Computed values

DD-RSH-CAM predicts that Mg_Y in Al3YN4 in #8 has a spectral width of the emission at T = 300 K (e⁻ capture, initial q = 0) of 0.62 eV.
r2SCAN with HSE06 band edges gives interstitial H in GaVO4 in Cmcm an emission FWHM at 300 K for hole capture in charge state 0 of 0.68 eV.
r2SCAN+rVV10 with HSE06 band edges gives Vac_P in Bi2Ca6AsP in #14 a spectral width of the emission at T = 300 K (e⁻ capture, initial q = +2) of 0.31 eV.
r2SCAN with HSE06 band edges predicts that Vac_Mg in MgTi2O10P2 in #14 has a spectral width of the emission at T = 300 K (e⁻ capture, initial q = -1) of 0.82 eV.